First-principles data

Sb on W's site in amorphous WN, mean over sites | r2SCAN (remark: not checked against measurements; a learned potential made the glass; some hops differ from the host atom's; only 1 site gave a value; sites were chosen for an easy hop of the host's atom) | binding energy to a neighbouring W vacancy (positive if they attract): 0.26 eV | activation energy of the vacancy hop relative to W's own (barrier difference less binding): -1.21 eV
Li on W's site in amorphous WN, mean over sites | PBEsol on r2SCAN geometries (remark: not checked against measurements; a learned potential made the glass; only 1 site gave a value; sites were chosen for an easy hop of the host's atom) | binding energy to a neighbouring W vacancy (positive if they attract): -0.74 eV
substitutional Ru on the W site in amorphous Ru46W28N26, arithmetic mean over sites | PBEsol on r2SCAN geometries (remark: not checked against measurements; a learned potential made the glass; only 2 sites gave a value; sites were chosen for an easy hop of the host's atom) | binding energy to a neighbouring W vacancy (positive if they attract): 0.10 eV